Calculated properties

| Crystal | System | Method | Remark | net magnetization [μB/atom] |
|---|---|---|---|---|
| V-Fe compound VFe | film, in (110) orientation,, t ≈ 10 Å, outermost V atoms replaced with Co | GGA-PBE | doubtful | 1.00 |